Crystal	Case	Theory	Result
two-atom system of uncharged Na and Zn in free space	lowest electronic state found	scalar-relativistic r2SCAN	E(HOMO) at a distance of 1 Å -3.33 eV; E(HOMO) at a distance of 1.1 Å -3.12 eV; E(HOMO) at a distance of 1.2 Å -2.96 eV; E(HOMO) at a distance of 1.3 Å -2.83 eV; E(HOMO) at a distance of 1.4 Å -2.72 eV; E(HOMO) at a distance of 1.5 Å -2.62 eV
two-atom system of uncharged In and Hg in free space	lowest electronic state found	scalar-relativistic r2SCAN	E(HOMO) at a distance of 1.5 Å -4.63 eV; E(HOMO) at a distance of 1.6 Å -4.38 eV; E(HOMO) at a distance of 1.8 Å -4.06 eV; E(HOMO) at a distance of 2 Å -3.84 eV; E(HOMO) at a distance of 2.2 Å -3.67 eV; E(HOMO) at a distance of 2.4 Å -3.53 eV
two-atom system of uncharged Fe and Br in free space	lowest electronic state found	scalar-relativistic r2SCAN	E(HOMO) at a distance of 2 Å -4.38 eV
two-atom system of uncharged Sc and As in free space	lowest electronic state found	scalar-relativistic r2SCAN	E(HOMO) at a distance of 2 Å -4.35 eV; E(HOMO) at a distance of 2.2 Å -4.41 eV
an isolated pair of neutral Ne and K atoms	lowest electronic state found	scalar-relativistic r2SCAN	E(HOMO) at a distance of 0.4 Å -4.48 eV; E(HOMO) at a distance of 0.45 Å -4.01 eV; E(HOMO) at a distance of 0.5 Å -4.06 eV; E(HOMO) at a distance of 0.6 Å -3.28 eV; E(HOMO) at a distance of 0.7 Å -2.94 eV; E(HOMO) at a distance of 0.8 Å -2.70 eV
two-atom system of uncharged F and Hg in free space	lowest electronic state found	scalar-relativistic r2SCAN	E(HOMO) at a distance of 0.6 Å -4.11 eV; E(HOMO) at a distance of 0.7 Å -2.85 eV; E(HOMO) at a distance of 0.8 Å -2.56 eV; E(HOMO) at a distance of 0.9 Å -2.33 eV; E(HOMO) at a distance of 1 Å -2.19 eV; E(HOMO) at a distance of 1.1 Å -1.92 eV
an isolated pair of neutral Tc and Sn atoms	lowest electronic state found	scalar-relativistic r2SCAN	E(HOMO) at a distance of 0.8 Å -4.72 eV; E(HOMO) at a distance of 0.9 Å -4.89 eV; E(HOMO) at a distance of 1 Å -4.77 eV; E(HOMO) at a distance of 1.1 Å -4.46 eV; E(HOMO) at a distance of 1.2 Å -4.25 eV; E(HOMO) at a distance of 1.3 Å -4.15 eV
two-atom system of uncharged Cr and In in free space	lowest electronic state found	scalar-relativistic r2SCAN	E(HOMO) at a distance of 1.2 Å -4.47 eV; E(HOMO) at a distance of 1.3 Å -4.47 eV; E(HOMO) at a distance of 1.4 Å -4.07 eV; E(HOMO) at a distance of 1.5 Å -3.79 eV; E(HOMO) at a distance of 1.6 Å -4.09 eV; E(HOMO) at a distance of 1.8 Å -3.77 eV